Calculated properties

When UFeSi in Pnma is calculated with PBE, the density ρ is 11.54 g/cm^3, the energy above the lowest-energy combination of other phases is -5 meV per atom, the E$_{coh}$ per atom is 5.71 eV per atom and the DOS at E$_{F}$ is 1.45 per eV per atom.

We ran r²SCAN on KFeNiP$_{2}$ in P4/nmm and found that its density ρ is 3.76 g/cm^3, its energy above the lowest-energy combination of other phases is 16 meV per atom, its E$_{coh}$ per atom is 3.91 eV per atom and its DOS at E$_{F}$ is 0.45 per eV per atom.

We ran PBE on EuMgPd$_{2}$ in P6$_{3}$/mmc and found that its density ρ is 7.55 g/cm^3, its energy above the lowest-energy combination of other phases is 53 meV per atom, its E$_{coh}$ per atom is 3.38 eV per atom and its DOS at E$_{F}$ is 1.12 per eV per atom.

We ran r²SCAN on KPt$_{4}$SbTe$_{3}$ in C2/m and found that its density ρ is 8.45 g/cm^3, its energy above the lowest-energy combination of other phases is 85 meV per atom, its E$_{coh}$ per atom is 4.14 eV per atom and its DOS at E$_{F}$ is 0.43 per eV per atom.

When Na3SbO4 in P2/c is calculated with r²SCAN, the density ρ is 4.36 g/cm^3, the energy above the lowest-energy combination of other phases is -101 meV per atom and the E$_{coh}$ per atom is 3.97 eV per atom.

When Ba2NiF6 in P-3m1 is calculated with PBE, the density ρ is 5.55 g/cm^3, the energy above the lowest-energy combination of other phases is 32 meV per atom and the E$_{coh}$ per atom is 4.86 eV per atom.

We ran PBEsol on Pd2PbSn3 in R3m and found that its density ρ is 9.34 g/cm^3 and its DOS at E$_{F}$ is 0.39 per eV per atom.

When Zr$_{3}$Te$_{4}$F$_{4}$ in P3m1 is calculated with r2SCAN+D4, the density ρ is 5.35 g/cm^3 and the energy above the lowest-energy combination of other phases is 378 meV per atom.

When BeMnGeTe$_{4}$ in I$\bar{4}$ is calculated with r2SCAN+rVV10, the density ρ is 5.23 g/cm^3 and the E$_{coh}$ per atom is 3.33 eV per atom.

When K$_{3}$W$_{4}$O$_{13}$ in I4/mmm is calculated with r²SCAN, the density ρ is 6.87 g/cm^3, the energy above the lowest-energy combination of other phases is 59 meV per atom, the E$_{coh}$ per atom is 5.89 eV per atom and the DOS at E$_{F}$ is 0.06 per eV per atom.

We ran r²SCAN on BaBeSi$_{2}$O$_{6}$ in P2$_{1}$ and found that its density ρ is 3.99 g/cm^3 and its E$_{coh}$ per atom is 6.34 eV per atom.

When GdCdAlTiO$_{6}$ in P2$_{1}$ is calculated with r2SCAN+U, the density ρ is 6.82 g/cm^3 and the energy above the lowest-energy combination of other phases is 3 meV per atom.

We ran r²SCAN on CsIrO$_{4}$ in C2/c and found that its density ρ is 5.10 g/cm^3 and its energy above the lowest-energy combination of other phases is 26 meV per atom.

We ran r2SCAN+D4 on (HNO3)2(Cl2) in P-1 and found that its density ρ is 1.93 g/cm^3.

We ran r²SCAN on BaPbSiO$_{3}$(SeO$_{3}$) in Cm and found that its density ρ is 5.66 g/cm^3, its energy above the lowest-energy combination of other phases is 59 meV per atom and its E$_{coh}$ per atom is 5.07 eV per atom.

When NaMoS2 in P-1 is calculated with r²SCAN, the density ρ is 4.37 g/cm^3, the energy above the lowest-energy combination of other phases is 9 meV per atom and the E$_{coh}$ per atom is 4.21 eV per atom.

When ThCu$_{2}$Sn$_{2}$ in P4/nmm is calculated with r²SCAN, the density ρ is 9.54 g/cm^3, the E$_{coh}$ per atom is 4.42 eV per atom and the DOS at E$_{F}$ is 0.22 per eV per atom.

When Pt$_{2}$Tl in Fd$\bar{3}$m is calculated with r²SCAN, the density ρ is 17.37 g/cm^3, the energy above the lowest-energy combination of other phases is 65 meV per atom, the E$_{coh}$ per atom is 4.55 eV per atom and the DOS at E$_{F}$ is 0.52 per eV per atom.

We ran r2SCAN+rVV10 on ReN$_{2}$Cl$_{3}$ in Cm and found that its density ρ is 3.30 g/cm^3, its energy above the lowest-energy combination of other phases is 69 meV per atom and its E$_{coh}$ per atom is 4.14 eV per atom.

When Ba$_{2}$VSi$_{2}$O$_{7}$Br in P4bm is calculated with r2SCAN+U, the density ρ is 4.73 g/cm^3 and the energy above the lowest-energy combination of other phases is 17 meV per atom.

When Sr$_{2}$MnNbO$_{6}$ in I4/mmm is calculated with r²SCAN, the density ρ is 5.55 g/cm^3 and the E$_{coh}$ per atom is 5.99 eV per atom.

When Eu$_{2}$Rh$_{3}$IrAs$_{4}$ in P$\bar{4}$m2 is calculated with r²SCAN, the density ρ is 9.53 g/cm^3, the E$_{coh}$ per atom is 4.80 eV per atom and the DOS at E$_{F}$ is 0.482 per eV per atom.

We ran r²SCAN on Cs$_{4}$Ni$_{3}$In$_{5}$ in P$\bar{3}$m1 (spin-restricted) and found that its density ρ is 3.76 g/cm^3, its E$_{coh}$ per atom is 2.57 eV per atom and its DOS at E$_{F}$ is 0.52 per eV per atom.

When FeNiP in P$\bar{6}$2m is calculated with r²SCAN, the density ρ is 7.16 g/cm^3, the energy above the lowest-energy combination of other phases is 8 meV per atom, the E$_{coh}$ per atom is 4.66 eV per atom and the DOS at E$_{F}$ is 0.42 per eV per atom.